RhPt3 (I4/mmm)
functional: DFT-r2SCAN
4d-projected electron count per Rh site in the occupied bands: 8.2
occupied Rh 4d band centre relative to EF: -2.73 eV
5d-projected electron count per Pt site in the occupied bands: 8.9
occupied Pt 5d band centre relative to EF: -3.55 eV

VMnGa (P63/mmc)
functional: DFT-r2SCAN
perceptual lightness L*: 77
redness (a*): -1
b* value: 5
C* value in CIELAB color space: 5